- tetragonal LuScV2O8 (I-4m2, tetragonal): MS0 atomic volume 12.4 Å³/atom
- monoclinic Co2NiSi3P6 (C2, monoclinic): PBEsol lowest optical-branch frequency at the BZ center (negative for an imaginary mode) 52.48 cm⁻¹
- rhombohedral Cd3ZnTe4 (R3m, rhombohedral): Stillinger-Weber (force field) Hill-averaged shear modulus GH 20.01 GPa, aggregate Young's modulus Y (VRH) 52.38 GPa, elastic stiffness c11 77.79 GPa, elastic stiffness c12 33.38 GPa, elastic stiffness c13 29.01 GPa, elastic stiffness c33 73.58 GPa
- tetragonal Cs2CaI4 (I4/mmm, tetragonal), -0.8% biaxial strain in the (001) plane: r2SCAN lowest optical-branch frequency at the BZ center (negative for an imaginary mode) 23.79 cm⁻¹, relative permittivity εr (electronic contribution, averaged over directions) 2.960, directionally averaged long-wavelength refractive index 1.720, extraordinary minus ordinary refractive index -0.011
- rhombohedral KLuTe2 (R-3m, rhombohedral): LMBJ electron band mass 0.52 m0
- monoclinic AlIn3S6 (Cm, monoclinic): r2SCAN (remark: doubtful) reciprocal of the direction-averaged inverse hole effective mass 0.822 m0
- monoclinic Hf3Zr3As3P2N (Cm, monoclinic): PBEsol formation energy from the elements -1.32 eV atom⁻¹
- monoclinic Hf2SnBiSb2 (Cm, monoclinic): r2SCAN average distance between Sb and its 5 nearest neighbours 3.034 Å, average distance between Bi and its 5 nearest neighbours 3.009 Å
- HfTiNb6 (Cmmm): PBEsol (remark: doubtful) bulk resistivity at room temperature 47.8 micro-ohm cm
- rhombohedral Au3TaS3Te (R3m, rhombohedral): PBEsol (remark: doubtful) relative permittivity εr (electronic contribution, averaged over directions) 8.245, average lattice thermal conductivity at 300 K 1.301 W/m·K, lattice thermal conductivity perpendicular to the c axis at 300 K 1.298 W/m·K, c-axis phonon thermal conductivity κph at T = 300 K 1.308 W/m·K, mean phonon thermal conductivity κph at 300 K, excluding phonon-isotope scattering 1.301 W/m·K, directionally averaged long-wavelength refractive index 2.872
- Cu2GeS3 (Imm2): PET-OMat-S (machine-learned potential) lowest optical-branch frequency at the BZ center (negative for an imaginary mode) 68.57 cm⁻¹
- tetragonal CoPtSi4 (P4/mmm, tetragonal): BLYP atomic volume 15.5 Å³/atom